First-principles data

crystal	symmetry	case	method	remark	result
InBNAs	R3m	+3% shear strain between [1-100] and [0001]	HISS	doubtful	theoretical lowest direct band-gap energy E_dir 0.505 eV
InPt2Sc	I-4m2, #119	-	AM05	-	D(E) averaged from about 0.2 eV below to about 0.2 eV above EF 0.345 states/eV per atom; average vF 6.228 10⁵ m/s